{"compound": "ZnCN2", "space_group": "C2, #5", "system": "Se_N, sublattice concentration 1/16", "method": "HSE", "substitution energy [eV]": 2.45}
{"compound": "LuO2", "space_group": "C2/m, #12", "system": "Ca_Lu, sublattice concentration 1/8", "method": "HSE", "remark": "doubtful: it includes the strain energy of another functional's geometry", "substitution energy [eV]": 4.37}
{"compound": "TiAl3-type Pd3In", "space_group": "I4/mmm, #139", "system": "Hg_In, sublattice concentration 1/8", "method": "MACE-MPA-0 (machine-learned potential)", "substitution energy [eV]": 1.25}
{"compound": "LiMn3S4F2", "space_group": "P-3m1, #164", "system": "Se_S (3-fold site), sublattice concentration 1/12", "method": "GGA-PBEsol", "remark": "doubtful: it includes the strain energy of another functional's geometry", "substitution energy [eV]": 0.31}